1. Ba3CaIr2O9 in P-3m1, No. 164: r2SCAN (remark: the magnetic order is undecided) magnetic moment 0.3 μB per atom
2. orthorhombic SiAs2 in Pbam: rev-vdW-DF2 magnetic moment 0.0 μB per atom
3. Pb5Se6 in C2/m, No. 12: r²SCAN+rVV10 magnetic moment 0.0 μB per atom
4. GST-415 in Immm, No. 71: r²SCAN+rVV10 magnetic moment 0.0 μB per atom